First-principles data

We ran DFT (LDA) on Ir3Hf2Sc in P4/mmm, no. 123 and found that its D(E) averaged from about 0.2 eV below to about 0.2 eV above EF is 0.593 states/eV per atom.